When the ligand transfer F* + TiCl4 → Cl* + TiFCl3, which hands Cl to a top Zr atom (originally bonded to 5 F and 3 O; already with 2 Cl in place of as many F) on F-terminated m-ZrO2(-111) (18.0 F nm⁻²) (A = 1.33 nm² per surface cell) is calculated with r²SCAN+rVV10 (remark: other bonds change too; the saddle covers only part of the step; the starting surface has a lower form; the surface is metastable, as it has a lower form), the r(Cl-Zr) at the TS, bond formed is 4.35 Å, the r(Ti-F) at the TS, bond formed is 2.41 Å, the Ti-Cl separation at the saddle point (bond broken in the reaction) is 2.54 Å, the r‡(F-Zr), shorter of two cleaved bonds is 2.20 Å, the F-Zr distance at the transition state, a bond that the reaction breaks, longer of two is 2.27 Å and the lower bound for the TS imaginary mode (magnitude) is 71 cm^-1.